Calculations on a sheet of GeS2Sn (P21/m, monoclinic) (N = 2 layers) with rev-vdW-DF2 yield an ionization energy of 5.0 eV. Calculations on a neutral Se vacancy in a sheet of WSSe (under -1% of biaxial strain in its plane, 36-atom cell) with DFT (PBE) (remark: doubtful) yield an ionization energy of 5.1 eV. With HSE06@PBE, we obtain for BaIPSr(11-20) surface (R3m, rhombohedral) (9.2 Å slab) an ionization energy of 3.7 eV. Calculations on the (100) surface of SnSiO4 (Pmn21) (5.9 Å film) with DFT (PBEsol) yield an ionization energy of 7.5 eV.